Simulation summary

Calculations on monoclinic Zr6C5N (C2/m, #12) with r2SCAN meta-GGA yield a bulk modulus of 237 GPa.